Relaxed structures from a DFT study of these cases:
- Mg on Ga's site with added H near the interface of amorphous SiO2 on amorphous InGaZnO4
- Mg on Ga's site near the interface of amorphous SiO2 on amorphous InGaZnO4

They can include metastable forms and reference structures, such as a clean host or a free molecule. Learned potentials proposed many of the starting structures, and made any amorphous part.

A periodic cell (Ga19HIn20MgO150Si35Zn20, charge +2), relaxed in r2SCAN:
246
Lattice="11 0 0 0 11 0 0 0 26.3236" pbc="T T T"
O 6.879 4.501 0.014
Si 9.343 10.044 0.14
O 7.646 9.899 0.204
O 4.731 10.223 0.154
O 6.725 1.835 0.396
O 1.553 7.41 0.517
O 9.768 0.5 0.571
Zn 8.84 2.102 0.565
O 4.652 3.683 0.599
Zn 0.43 5.738 0.595
Ga 6.304 0.097 0.744
O 2.159 2.42 0.752
O 2.075 10.336 0.834
In 5.384 5.749 0.91
O 9.515 5.981 0.996
O 6.537 7.483 1.192
O 10.021 8.969 1.191
In 8.553 7.554 1.799
Ga 0.962 8.664 1.871
Zn 3.035 3.784 1.962
In 1.924 0.919 2.217
O 9.095 3.149 2.182
O 1.099 4.636 2.179
O 6.111 10.733 2.523
Zn 4.675 9.294 2.623
O 4.318 5.33 2.692
Ga 10.751 3.492 2.839
O 2.799 8.374 2.813
O 0.11 7.376 3.075
O 6.067 2.739 3.195
O 0.784 10.143 3.181
O 3.555 10.857 3.333
O 0.515 1.925 3.409
Zn 7.914 2.314 3.403
O 3.196 2.478 3.491
O 8.209 8.445 3.654
Ga 5.57 4.408 3.756
Zn 0.916 5.79 3.848
Zn 3.73 6.923 3.753
O 7.021 5.544 3.875
Zn 7.468 10.195 3.857
In 5.077 1.119 4.035
Ga 2.326 9.722 4.136
O 5.192 8.173 4.25
O 8.611 0.728 4.254
O 10.434 4.42 4.476
In 10.688 0.455 4.68
In 10.037 8.02 4.71
Zn 6.887 7.33 4.805
O 2.481 6.048 4.987
Ga 2.586 2.087 5.193
In 8.445 4.801 5.223
O 6.263 10.832 5.327
O 4.816 4.465 5.444
O 1.784 0.444 5.458
O 7.326 3.054 5.652
O 2.748 8.909 5.706
O 8.666 6.814 5.802
O 10.505 9.676 5.759
Zn 5.094 9.285 5.94
O 4.282 1.752 5.973
O 0.264 6.886 6.144
Zn 10.851 3.461 6.231
O 1.87 3.441 6.338
Ga 3.213 4.837 6.28
In 7.936 1.101 6.388
O 10.115 1.684 6.354
Ga 1.992 7.41 6.502
Ga 5.703 3.412 6.736
O 6.277 7.906 6.872
O 9.444 4.606 7.166
In 2.151 10.35 7.28
O 3.263 6.32 7.445
Ga 9.94 6.428 7.372
Zn 10.093 9.61 7.63
O 4.359 10.04 7.644
O 8.245 10.387 7.623
Ga 4.603 0.867 7.735
O 6.192 1.782 7.693
O 6.528 4.892 7.703
O 3.997 3.799 7.875
Zn 5.298 6.54 7.905
Ga 7.532 8.726 7.923
H 0.862 5.162 8.117
O 1.702 8.432 8.148
Zn 10.402 1.479 8.348
O 2.843 1.143 8.359
Ga 2.386 2.922 8.444
O 9.162 7.799 8.37
O 0.412 10.799 8.362
O 8.544 2.176 8.546
Ga 8.022 4.021 8.52
O 0.5 5.836 8.707
O 0.554 3.101 8.843
Ga 6.929 1.508 9.54
In 2.431 6.951 9.466
O 4.631 7.496 9.556
O 7.06 8.813 9.741
O 5.222 0.597 9.783
Zn 4.841 4.068 9.764
O 8.953 5.045 9.765
O 6.649 3.363 9.919
In 4.926 9.511 9.9
Ga 10.625 4.262 10.04
Zn 0.972 9.747 10.033
O 3.157 3.059 10.234
Mg 8.18 6.808 10.224
O 3.626 5.542 10.613
O 10.381 10.701 10.674
O 2.904 10.119 10.754
In 3.151 1.133 10.886
In 8.541 9.798 10.948
O 1.435 8.07 11.012
O 7.827 0.922 11.079
O 6.566 5.977 11.23
O 9.848 2.954 11.313
O 0.63 5.118 11.335
Ga 4.843 6.719 11.502
O 9.209 7.745 11.51
Zn 2.456 4.284 11.553
Ga 10.52 1.234 11.719
In 7.773 3.205 11.765
O 1.282 1.732 11.902
O 4.785 8.562 12.039
In 0.105 7.094 12.289
O 5.736 2.734 12.404
O 7.167 5.239 12.377
In 2.711 9.071 12.758
O 7.534 9.6 12.758
O 3.618 1.163 12.945
Zn 0.183 4.154 13.017
O 9.858 0.241 13.219
Zn 7.83 0.532 13.243
O 4.409 5.857 13.186
Zn 8.491 8.011 13.439
Si 5.078 1.663 13.495
O 2.225 4.418 13.474
O 2.087 7.112 13.46
Ga 5.783 9.347 13.543
O 5.93 0.285 13.624
O 10.197 5.729 13.643
O 10.4 8.586 13.669
O 1.304 10.419 13.714
O 8.191 2.429 13.787
In 1.786 1.602 13.989
In 5.708 4.333 14.005
Si 2.941 5.819 13.971
O 10.836 2.668 14.112
Si 10.728 10.105 14.058
O 6.64 7.868 14.351
O 4.054 9.365 14.476
O 4.923 2.592 14.781
Si 9.393 2.713 14.881
Si 9.743 5.654 15.206
O 9.095 4.2 15.445
O 8.648 6.84 15.441
O 6.422 5.407 15.498
O 3.312 5.771 15.538
Si 6.99 6.877 15.604
O 10.289 10.292 15.599
O 2.069 2.096 15.89
O 9.45 1.705 16.128
O 0.033 5.799 16.146
Si 3.999 9.794 16.077
O 5.328 10.672 16.284
O 2.68 10.633 16.46
Si 9.385 0.162 16.619
O 7.818 10.78 16.57
O 4.393 3.863 17.034
O 6.551 7.522 17.008
Si 2.428 1.126 17.111
Si 3.519 5.202 17.057
O 4.115 8.533 17.059
Si 6.441 0.265 17.283
O 6.274 1.876 17.355
O 2.034 4.959 17.666
Si 0.533 5.566 17.664
Si 4.941 2.633 17.912
Si 5.172 7.604 17.865
O 3.751 1.538 17.96
O 4.375 6.212 17.99
O 9.931 10.885 18.1
O 1.23 1.109 18.186
O 0.553 7.038 18.332
O 10.515 4.602 18.479
O 6.323 10.675 18.788
Si 10.9 0.799 19.022
O 10.009 2.124 19.304
O 5.657 8.183 19.302
O 5.341 3.179 19.389
O 2.574 8.134 19.677
Si 10.296 3.635 19.762
Si 1.123 7.414 19.783
Si 5.789 9.683 19.94
O 0.296 0.063 20.393
O 3.111 4.068 20.413
O 4.278 10.015 20.433
O 0.115 8.433 20.529
O 0.637 3.547 20.645
O 1.304 6.065 20.647
Si 4.692 3.909 20.658
O 9.097 4.186 20.729
O 5.249 5.419 20.882
Si 3.284 8.856 20.953
Si 1.757 4.589 21.095
Si 0.559 9.78 21.326
O 6.687 9.779 21.278
O 4.027 7.691 21.826
O 2.11 9.599 21.781
O 4.955 3.049 22.004
Si 4.99 6.425 22.119
Si 8.814 3.973 22.305
O 7.531 3.035 22.546
O 6.459 6.962 22.506
O 1.917 4.627 22.699
O 10.723 9.934 22.677
Si 6.674 10.369 22.807
O 6.015 0.846 22.852
O 8.886 8.045 22.909
Si 6.084 2.441 22.979
O 10.158 3.408 23.007
O 8.53 5.398 23.115
O 8.236 10.593 23.206
Si 7.844 6.885 23.284
O 4.354 5.537 23.354
Si 9.396 9.507 23.441
Si 2.91 4.995 23.899
O 5.96 9.398 23.87
O 5.758 2.876 24.517
Si 10.572 3.378 24.576
O 2.318 6.279 24.715
O 0.733 2.284 24.838
O 2.961 3.64 24.82
O 7.571 6.928 24.901
O 9.752 9.46 25.014
O 2.833 9.021 25.087
O 2.99 0.849 25.167
O 10.898 4.858 25.205
O 9.124 3.101 25.308
Si 2.243 2.302 25.446
In 8.702 5.206 25.609
In 6.125 8.42 25.623
Si 2.735 7.498 25.688
Si 3.141 10.398 25.922
Si 5.948 3.16 26.09
O 4.289 7.196 26.155

A periodic cell (Ga19HIn20MgO150Si35Zn20, charge +2), relaxed in r2SCAN:
246
Lattice="11 0 0 0 11 0 0 0 26.3236" pbc="T T T"
O 6.877 4.512 0.039
Si 9.335 10.058 0.124
O 4.729 10.245 0.149
O 7.638 9.915 0.195
O 6.723 1.853 0.419
O 9.763 0.519 0.529
O 1.552 7.433 0.518
Zn 8.849 2.125 0.575
O 4.641 3.702 0.608
Zn 0.432 5.76 0.593
Ga 6.301 0.112 0.746
O 2.148 2.447 0.752
O 2.074 10.353 0.839
In 5.383 5.767 0.92
O 9.519 6.009 0.989
O 6.546 7.495 1.19
O 10.019 8.999 1.185
In 8.563 7.575 1.809
Ga 0.959 8.694 1.868
Zn 3.033 3.814 1.97
In 1.934 0.945 2.216
O 9.12 3.197 2.172
O 1.113 4.686 2.188
O 6.113 10.754 2.526
Zn 4.685 9.315 2.646
O 4.335 5.356 2.708
O 2.806 8.398 2.82
Ga 10.767 3.546 2.852
O 0.096 7.418 3.071
O 6.075 2.778 3.217
O 0.782 10.172 3.186
O 3.562 10.884 3.338
O 0.525 1.967 3.391
Zn 7.925 2.393 3.396
O 3.205 2.498 3.481
O 8.204 8.49 3.641
Ga 5.589 4.449 3.782
Zn 3.743 6.949 3.76
O 7.048 5.57 3.895
Zn 0.917 5.851 3.871
Zn 7.495 10.249 3.85
In 5.09 1.145 4.034
Ga 2.328 9.75 4.131
O 8.604 0.804 4.245
O 5.205 8.195 4.271
O 10.459 4.461 4.499
In 10.683 0.534 4.67
In 10.033 8.092 4.708
Zn 6.916 7.361 4.81
O 2.5 6.077 4.992
Ga 2.593 2.114 5.182
In 8.481 4.859 5.271
O 6.292 10.865 5.334
O 1.765 0.482 5.453
O 4.829 4.495 5.467
O 7.35 3.119 5.692
O 2.747 8.968 5.713
O 10.35 9.791 5.743
O 8.693 6.865 5.803
Zn 5.128 9.313 5.945
O 4.277 1.751 5.96
O 0.311 7.006 6.091
O 1.902 3.462 6.333
Zn 10.892 3.538 6.291
Ga 3.216 4.877 6.293
In 7.947 1.139 6.385
O 10.114 1.757 6.357
Ga 2.032 7.461 6.516
Ga 5.731 3.473 6.764
O 6.301 7.94 6.901
O 9.491 4.681 7.221
In 2.149 10.411 7.276
O 3.301 6.377 7.439
Ga 10.106 6.498 7.407
Zn 10.073 9.738 7.629
O 4.373 10.055 7.639
Ga 4.614 0.885 7.706
O 6.189 1.82 7.683
O 6.547 4.934 7.755
O 8.168 10.48 7.758
O 4.012 3.845 7.888
Zn 5.306 6.573 7.914
Ga 7.582 8.737 7.93
O 1.75 8.513 8.19
O 2.864 1.178 8.35
Zn 10.417 1.564 8.348
O 9.282 7.951 8.272
Ga 2.394 2.964 8.423
O 0.416 10.878 8.375
Ga 8.043 4.048 8.547
O 8.55 2.21 8.559
O 0.483 6.035 8.721
O 0.573 3.154 8.83
In 2.364 6.903 9.443
Ga 6.944 1.482 9.493
O 4.628 7.464 9.595
Ga 10.768 4.624 9.706
O 5.248 0.564 9.764
Zn 4.833 4.068 9.782
O 8.944 5.072 9.813
O 7.105 8.678 9.774
In 4.904 9.487 9.847
O 6.641 3.338 9.926
Zn 1.031 9.72 10.001
H 10.016 7.716 10.146
O 3.167 3.049 10.231
Mg 8.001 6.743 10.32
O 3.547 5.525 10.64
O 2.934 10.118 10.74
O 10.424 10.621 10.72
In 3.172 1.127 10.877
In 8.533 9.806 10.904
O 9.567 7.714 11.014
O 7.796 0.837 11.056
O 1.495 8.059 11.086
O 0.594 5.09 11.32
O 6.483 5.898 11.278
O 9.78 2.862 11.375
Ga 4.76 6.683 11.517
Zn 2.374 4.216 11.555
Ga 10.555 1.19 11.705
In 7.742 3.133 11.752
O 1.293 1.773 11.897
O 4.781 8.514 12.073
O 5.738 2.668 12.403
O 7.144 5.181 12.404
In 0.217 7.003 12.375
Zn 10.734 4.011 12.703
O 7.605 9.419 12.749
In 2.708 9.06 12.762
O 3.617 1.14 12.953
O 9.866 0.25 13.229
Zn 7.855 0.476 13.206
O 4.413 5.8 13.215
O 5.961 0.198 13.548
Si 5.095 1.585 13.487
O 2.296 4.262 13.495
O 2.09 7 13.507
O 10.368 8.586 13.535
Ga 5.772 9.28 13.546
O 10.097 5.689 13.613
O 1.319 10.384 13.694
O 8.168 2.373 13.815
In 1.863 1.948 13.958
In 5.709 4.261 14.003
Si 2.948 5.698 13.996
Zn 8.54 8.279 14.028
Si 10.762 10.099 14.007
O 10.825 2.754 14.133
O 4.044 9.332 14.48
O 6.641 8 14.632
O 4.969 2.501 14.791
Si 9.381 2.673 14.89
Si 9.718 5.574 15.197
O 9.028 4.149 15.474
O 6.383 5.385 15.478
O 8.638 6.79 15.506
O 10.182 10.144 15.529
O 3.304 5.681 15.564
Si 6.963 6.82 15.726
O 2.093 2.048 15.917
O 9.506 1.627 16.1
O 0.022 5.728 16.116
Si 4.017 9.754 16.08
O 5.322 10.68 16.253
O 2.692 10.556 16.516
Si 9.386 0.09 16.591
O 7.811 10.742 16.573
O 4.216 8.482 17.038
Si 2.447 1.067 17.124
O 4.405 3.819 17.066
Si 3.494 5.134 17.09
O 6.593 7.326 17.198
Si 6.43 0.231 17.282
O 6.292 1.841 17.392
Si 0.512 5.509 17.648
O 2 4.871 17.667
Si 4.949 2.587 17.946
Si 5.159 7.527 17.943
O 3.77 1.482 17.976
O 4.293 6.173 18.042
O 9.972 10.821 18.054
O 1.248 1.075 18.197
O 0.555 6.994 18.29
O 10.477 4.571 18.468
O 6.295 10.6 18.767
Si 10.902 0.759 19
O 10.004 2.082 19.268
O 5.336 3.135 19.424
O 5.599 8.139 19.376
O 2.553 8.127 19.649
Si 10.272 3.593 19.75
Si 1.112 7.385 19.747
Si 5.752 9.662 19.959
O 0.264 0.023 20.378
O 3.089 4.013 20.421
O 4.241 10.012 20.438
O 0.091 8.392 20.494
O 0.612 3.525 20.638
O 1.304 6.034 20.604
Si 4.67 3.879 20.679
O 9.068 4.13 20.715
O 5.212 5.398 20.877
Si 3.252 8.838 20.94
Si 1.737 4.562 21.088
Si 0.524 9.737 21.305
O 6.658 9.794 21.284
O 3.99 7.673 21.813
O 2.07 9.562 21.769
O 4.936 3.041 22.035
Si 4.963 6.415 22.109
Si 8.794 3.954 22.3
O 6.432 6.955 22.48
O 7.517 3.013 22.555
O 1.894 4.641 22.691
O 10.689 9.9 22.654
Si 6.651 10.366 22.82
O 5.988 0.839 22.89
O 8.851 8.035 22.899
Si 6.07 2.435 23.007
O 10.145 3.411 23.005
O 8.504 5.39 23.081
O 8.215 10.587 23.208
Si 7.813 6.869 23.267
O 4.335 5.536 23.35
Si 9.368 9.49 23.434
Si 2.887 5.007 23.896
O 5.943 9.377 23.867
O 5.755 2.886 24.539
Si 10.558 3.392 24.575
O 2.307 6.297 24.711
O 0.719 2.298 24.839
O 2.945 3.655 24.816
O 7.541 6.909 24.883
O 9.734 9.446 25.004
O 2.832 9.038 25.088
O 2.979 0.866 25.17
O 10.888 4.873 25.2
O 9.11 3.119 25.306
Si 2.229 2.318 25.449
In 8.694 5.221 25.619
In 6.121 8.425 25.631
Si 2.732 7.515 25.688
Si 3.139 10.415 25.924
Si 5.944 3.175 26.112
O 4.284 7.206 26.155

A periodic cell (Ga19HIn20MgO150Si35Zn20, charge +2), relaxed in r2SCAN:
246
Lattice="11 0 0 0 11 0 0 0 26.3236" pbc="T T T"
O 6.881 4.528 0.036
Si 9.331 10.071 0.117
O 4.731 10.267 0.136
O 7.634 9.938 0.186
O 6.722 1.876 0.415
O 9.764 0.535 0.503
O 1.56 7.453 0.518
Zn 8.851 2.143 0.579
O 4.639 3.728 0.595
Zn 0.442 5.778 0.585
Ga 6.299 0.135 0.734
O 2.15 2.47 0.742
O 2.075 10.372 0.827
In 5.396 5.789 0.919
O 9.532 6.023 0.995
O 6.578 7.503 1.191
O 10.017 9.02 1.184
In 8.59 7.584 1.845
Ga 0.965 8.721 1.865
Zn 3.043 3.841 1.961
In 1.934 0.97 2.204
O 9.128 3.208 2.177
O 1.122 4.714 2.187
O 6.115 10.779 2.515
O 4.357 5.385 2.708
Zn 4.685 9.348 2.652
O 2.807 8.427 2.821
Ga 10.771 3.578 2.855
O 0.089 7.451 3.075
O 6.092 2.818 3.213
O 0.791 10.212 3.168
O 3.563 10.916 3.324
O 0.543 2.005 3.392
Zn 7.939 2.418 3.42
O 3.224 2.534 3.47
O 8.224 8.517 3.673
Ga 5.615 4.489 3.788
Zn 3.757 6.98 3.755
Zn 7.483 10.269 3.847
O 7.073 5.612 3.92
Zn 0.923 5.884 3.869
In 5.089 1.185 4.014
Ga 2.328 9.786 4.128
O 8.622 0.807 4.246
O 5.217 8.225 4.269
O 10.459 4.497 4.502
In 10.703 0.565 4.669
In 10.054 8.125 4.737
Zn 6.924 7.396 4.846
O 2.511 6.111 4.981
Ga 2.608 2.167 5.172
In 8.492 4.896 5.307
O 6.271 10.9 5.31
O 1.797 0.532 5.439
O 4.852 4.545 5.474
O 7.365 3.142 5.676
O 2.749 8.999 5.707
O 8.713 6.905 5.85
O 10.543 9.799 5.754
Zn 5.14 9.336 5.948
O 4.3 1.823 5.954
O 0.321 7.001 6.104
O 10.135 1.8 6.345
O 1.92 3.51 6.327
Zn 10.91 3.582 6.29
Ga 3.234 4.922 6.29
In 7.953 1.166 6.368
Ga 2.037 7.492 6.505
Ga 5.734 3.482 6.754
O 6.313 7.953 6.912
O 9.5 4.711 7.258
In 2.125 10.444 7.257
O 3.312 6.417 7.431
Ga 10.1 6.547 7.432
Zn 10.093 9.776 7.617
O 4.363 10.088 7.62
O 8.213 10.472 7.616
Ga 4.607 0.919 7.687
O 6.202 1.823 7.668
O 6.563 4.915 7.773
O 4.029 3.881 7.902
Zn 5.35 6.581 7.949
Ga 7.599 8.752 7.957
O 1.746 8.549 8.188
O 2.859 1.208 8.325
Zn 10.42 1.587 8.332
O 9.325 8.023 8.311
Ga 2.423 2.995 8.419
O 0.422 10.918 8.406
O 8.552 2.192 8.554
Ga 8.05 4.035 8.572
O 0.495 6.065 8.727
O 0.604 3.159 8.819
In 2.374 6.936 9.423
Ga 6.928 1.463 9.476
O 4.611 7.481 9.602
O 5.195 0.629 9.747
Ga 10.833 4.626 9.673
O 6.992 8.964 9.713
Zn 4.86 4.078 9.798
In 4.889 9.526 9.787
O 9.013 4.942 9.877
O 6.657 3.304 9.953
Zn 1.011 9.699 9.981
H 9.735 7.657 10.081
O 3.181 3.062 10.243
O 3.489 5.55 10.641
O 2.934 10.112 10.727
O 10.387 10.539 10.746
In 3.176 1.125 10.846
In 8.482 9.755 10.931
Mg 8.191 6.214 11.025
O 9.476 7.654 11.034
O 7.746 0.805 11.07
O 1.497 8.064 11.098
O 6.319 5.741 11.186
O 0.584 5.064 11.332
O 9.758 2.772 11.432
Ga 4.701 6.7 11.503
Zn 2.382 4.217 11.569
Ga 10.551 1.115 11.704
In 7.715 2.955 11.79
O 1.285 1.72 11.888
O 4.773 8.493 12.104
O 7.098 5.14 12.341
In 0.238 6.991 12.364
O 5.708 2.644 12.46
Zn 10.741 3.952 12.687
In 2.713 9.075 12.749
O 7.611 9.376 12.814
O 3.605 1.07 12.938
O 4.4 5.777 13.216
O 9.872 0.211 13.259
Zn 7.863 0.396 13.29
Si 5.063 1.522 13.51
O 2.289 4.246 13.507
O 2.08 6.99 13.518
O 10.383 8.55 13.547
O 5.953 0.154 13.566
O 10.024 5.666 13.559
Ga 5.758 9.233 13.575
O 1.321 10.373 13.736
O 8.156 2.296 13.867
In 1.843 1.863 13.951
In 5.61 4.199 14.04
Si 2.934 5.686 14.001
Si 10.767 10.061 14.028
O 10.83 2.731 14.143
Zn 8.561 8.312 14.146
O 4.028 9.309 14.498
O 6.63 7.978 14.686
O 4.9 2.425 14.819
Si 9.392 2.632 14.903
Si 9.707 5.542 15.167
O 6.424 5.324 15.428
O 9.032 4.116 15.466
O 8.638 6.758 15.519
O 10.144 10.079 15.542
O 3.315 5.671 15.567
Si 6.958 6.765 15.735
O 2.07 1.989 15.909
O 9.544 1.591 16.115
O 0.024 5.702 16.07
Si 4.013 9.723 16.098
O 5.309 10.665 16.262
Si 9.382 0.06 16.605
O 2.687 10.51 16.554
O 7.801 10.738 16.561
O 4.245 8.446 17.038
Si 2.436 1.032 17.131
O 4.402 3.809 17.056
Si 3.479 5.117 17.094
O 6.587 7.217 17.223
Si 6.421 0.22 17.282
O 6.281 1.83 17.391
O 1.98 4.843 17.646
Si 0.497 5.495 17.615
Si 4.936 2.574 17.944
O 3.756 1.472 17.974
Si 5.16 7.483 17.96
O 4.262 6.149 18.067
O 9.959 10.795 18.07
O 1.238 1.046 18.206
O 0.549 6.983 18.25
O 10.458 4.566 18.442
O 6.306 10.582 18.763
Si 10.887 0.749 19.006
O 9.996 2.081 19.252
O 5.32 3.126 19.419
O 5.615 8.119 19.378
O 2.544 8.122 19.614
Si 10.264 3.593 19.733
Si 1.101 7.383 19.709
Si 5.754 9.647 19.954
O 0.237 0.03 20.395
O 3.084 4.023 20.423
O 4.236 9.997 20.406
O 0.082 8.397 20.452
O 0.606 3.531 20.618
O 1.288 6.037 20.573
Si 4.665 3.875 20.677
O 9.063 4.128 20.702
O 5.222 5.389 20.867
Si 3.244 8.827 20.908
Si 1.726 4.573 21.077
Si 0.515 9.726 21.293
O 6.649 9.794 21.282
O 2.066 9.552 21.739
O 3.979 7.661 21.78
O 4.931 3.035 22.03
Si 4.96 6.413 22.093
Si 8.789 3.959 22.289
O 7.514 3.013 22.543
O 6.422 6.964 22.47
O 1.876 4.671 22.681
O 10.7 9.866 22.655
Si 6.657 10.37 22.818
O 5.992 0.842 22.894
O 8.841 8.036 22.887
Si 6.069 2.439 23.004
O 10.141 3.422 22.998
O 8.494 5.395 23.059
O 8.227 10.593 23.185
O 4.327 5.538 23.332
Si 7.803 6.87 23.256
Si 9.366 9.484 23.428
Si 2.878 5.021 23.886
O 5.959 9.378 23.867
O 5.756 2.901 24.534
Si 10.554 3.41 24.57
O 2.317 6.311 24.713
O 0.714 2.314 24.833
O 2.939 3.666 24.797
O 7.537 6.909 24.872
O 9.721 9.442 25
O 2.837 9.053 25.081
O 2.975 0.883 25.159
O 10.888 4.893 25.191
O 9.108 3.141 25.307
Si 2.225 2.333 25.439
In 8.698 5.242 25.626
In 6.14 8.439 25.638
Si 2.741 7.532 25.688
Si 3.141 10.432 25.915
Si 5.944 3.196 26.107
O 4.295 7.228 26.159

A periodic cell (Ga19HIn20MgO150Si35Zn20, charge +1, net moment 1 μB), relaxed in r2SCAN:
246
Lattice="11 0 0 0 11 0 0 0 26.3236" pbc="T T T"
O 6.881 4.546 0.023
Si 9.324 10.087 0.105
O 4.735 10.29 0.125
O 7.629 9.964 0.17
O 6.718 1.896 0.405
O 9.757 0.559 0.457
O 1.561 7.474 0.518
Zn 8.839 2.161 0.613
O 4.638 3.757 0.586
Zn 0.454 5.792 0.583
Ga 6.297 0.158 0.732
O 2.164 2.495 0.739
O 2.077 10.406 0.822
In 5.412 5.808 0.929
O 9.547 6.035 0.997
O 6.624 7.501 1.179
O 10.014 9.049 1.178
In 8.63 7.591 1.882
Ga 0.962 8.743 1.877
Zn 3.038 3.872 1.971
In 1.937 1.002 2.208
O 9.093 3.225 2.201
O 1.11 4.736 2.184
O 6.119 10.798 2.506
O 4.354 5.407 2.701
Zn 4.682 9.379 2.659
O 2.781 8.458 2.815
Ga 10.746 3.608 2.855
O 0.043 7.482 3.073
O 6.072 2.845 3.186
O 0.786 10.243 3.164
O 3.566 10.941 3.311
O 0.514 2.024 3.358
Zn 7.925 2.466 3.499
O 3.208 2.551 3.463
Zn 3.74 7.007 3.74
O 8.22 8.542 3.687
Ga 5.614 4.513 3.789
O 7.072 5.638 3.923
Zn 0.888 5.914 3.876
Zn 7.471 10.292 3.861
In 5.089 1.212 4.016
Ga 2.324 9.827 4.131
O 5.204 8.242 4.242
O 8.625 0.817 4.263
O 10.435 4.538 4.488
In 10.712 0.595 4.67
In 10.043 8.166 4.768
O 2.495 6.142 4.949
Zn 6.903 7.416 4.858
Ga 2.625 2.211 5.186
In 8.47 4.928 5.347
O 6.24 10.909 5.294
O 1.821 0.565 5.421
O 4.848 4.576 5.467
O 7.367 3.14 5.612
O 2.753 9.026 5.696
O 10.595 9.829 5.775
O 8.697 6.942 5.866
Zn 5.107 9.352 5.94
O 4.32 1.882 5.956
O 0.305 7.006 6.095
O 10.182 1.849 6.321
O 1.932 3.563 6.295
Zn 10.938 3.638 6.272
Ga 3.228 4.964 6.276
In 7.988 1.198 6.383
Ga 2.017 7.528 6.488
Ga 5.718 3.49 6.749
O 6.279 7.952 6.888
O 9.521 4.727 7.249
In 2.119 10.492 7.255
O 3.268 6.444 7.407
Ga 10.084 6.577 7.446
O 6.224 1.827 7.644
Zn 10.099 9.804 7.646
O 4.333 10.13 7.595
O 8.212 10.461 7.555
Ga 4.614 0.95 7.705
O 6.612 4.91 7.708
O 4.069 3.946 7.926
Ga 7.579 8.754 7.921
Zn 5.338 6.58 7.982
O 1.688 8.596 8.15
O 2.867 1.268 8.318
Zn 10.481 1.656 8.318
O 9.304 8.056 8.311
O 0.425 10.97 8.416
O 8.588 2.166 8.484
Ga 2.502 3.06 8.503
Ga 8.052 4.01 8.58
O 0.447 6.119 8.744
O 0.669 3.217 8.833
In 2.308 7.007 9.407
Ga 6.963 1.421 9.452
O 4.495 7.549 9.519
O 5.195 0.646 9.717
Ga 10.822 4.655 9.669
O 6.948 8.999 9.657
In 4.863 9.552 9.769
O 6.743 3.244 9.921
Zn 4.993 4.166 9.887
O 9.008 4.921 9.873
Zn 1.016 9.743 9.989
H 9.6 7.49 10.152
O 3.295 3.111 10.296
O 3.293 5.68 10.681
O 2.934 10.147 10.726
O 6.1 5.736 10.77
O 10.372 10.477 10.754
In 3.24 1.159 10.909
In 8.471 9.668 10.906
O 7.756 0.724 11.026
Mg 7.995 6.017 11.107
O 9.318 7.519 11.093
O 1.421 8.109 11.107
O 0.536 5.037 11.348
O 9.781 2.674 11.408
Ga 4.669 6.697 11.426
Zn 2.353 4.245 11.559
Ga 10.589 1.041 11.721
In 7.745 2.855 11.793
O 1.314 1.691 11.889
O 4.758 8.481 12.079
O 5.714 2.551 12.363
In 0.212 6.959 12.358
O 7.401 4.85 12.577
Zn 10.644 3.919 12.658
In 2.7 9.026 12.735
O 7.592 9.338 12.794
O 3.612 1.091 13.013
O 4.451 5.74 13.176
O 9.896 0.152 13.274
Zn 7.877 0.313 13.297
Si 5.107 1.528 13.511
O 2.332 4.207 13.504
O 2.107 6.936 13.471
O 5.952 0.124 13.571
O 10.061 5.627 13.592
O 10.361 8.492 13.576
Ga 5.742 9.207 13.556
O 1.331 10.28 13.738
In 1.881 1.988 13.949
O 8.178 2.18 13.895
In 5.809 4.227 13.941
Si 2.994 5.654 13.97
Si 10.782 10.001 14.047
O 10.831 2.721 14.14
Zn 8.534 8.221 14.082
O 4.033 9.269 14.5
O 6.625 7.942 14.664
O 5.053 2.486 14.788
Si 9.4 2.578 14.91
Si 9.69 5.49 15.176
O 9.005 4.062 15.46
O 6.305 5.34 15.521
O 8.609 6.697 15.513
O 3.31 5.672 15.552
O 10.184 10.049 15.572
Si 6.936 6.752 15.75
O 2.109 2.003 15.916
O 9.6 1.566 16.145
O 10.995 5.662 16.096
Si 4.018 9.711 16.086
O 5.317 10.654 16.256
O 2.693 10.505 16.54
Si 9.407 0.031 16.613
O 7.819 10.734 16.561
Si 2.448 1.022 17.123
O 4.373 3.777 17.065
Si 3.498 5.114 17.067
O 4.239 8.455 17.061
O 6.613 7.281 17.229
Si 6.431 0.206 17.272
O 6.285 1.813 17.403
Si 0.504 5.484 17.623
O 1.999 4.869 17.651
Si 4.934 2.556 17.942
O 3.763 1.441 17.988
O 4.302 6.135 18.042
Si 5.173 7.487 17.957
O 9.957 10.769 18.095
O 1.238 1.03 18.189
O 0.529 6.978 18.256
O 10.485 4.546 18.467
O 6.314 10.558 18.752
Si 10.899 0.731 19.005
O 10.013 2.062 19.271
O 5.319 3.112 19.419
O 5.606 8.104 19.394
O 2.538 8.111 19.613
Si 1.092 7.376 19.709
Si 10.28 3.573 19.75
Si 5.752 9.639 19.948
O 0.268 0.023 20.397
O 3.087 4.028 20.431
O 4.233 9.992 20.4
O 0.082 8.392 20.461
O 0.615 3.517 20.65
O 1.277 6.03 20.573
Si 4.668 3.869 20.672
O 9.07 4.109 20.707
O 5.234 5.379 20.865
Si 3.247 8.815 20.901
Si 1.729 4.575 21.086
Si 0.526 9.719 21.298
O 6.642 9.8 21.279
O 2.074 9.534 21.746
O 3.984 7.651 21.773
O 4.931 3.028 22.028
Si 4.971 6.409 22.084
Si 8.791 3.954 22.294
O 7.513 3.012 22.548
O 6.432 6.967 22.454
O 1.884 4.696 22.687
O 10.709 9.869 22.658
Si 6.66 10.37 22.815
O 5.994 0.842 22.907
O 8.849 8.038 22.869
Si 6.067 2.44 23.008
O 10.136 3.419 23.013
O 8.499 5.398 23.045
Si 7.811 6.873 23.244
O 8.233 10.595 23.167
O 4.342 5.543 23.331
Si 9.368 9.485 23.42
Si 2.891 5.039 23.89
O 5.973 9.371 23.863
O 5.75 2.915 24.53
Si 10.556 3.423 24.584
O 2.34 6.33 24.722
O 0.721 2.332 24.837
O 2.948 3.68 24.792
O 7.547 6.917 24.858
O 9.709 9.436 24.993
O 2.982 0.903 25.15
O 2.841 9.072 25.084
O 10.896 4.914 25.183
O 9.119 3.161 25.334
Si 2.234 2.352 25.44
In 8.703 5.261 25.636
In 6.163 8.452 25.647
Si 2.752 7.555 25.7
Si 3.144 10.455 25.915
Si 5.941 3.216 26.103
O 4.306 7.257 26.176
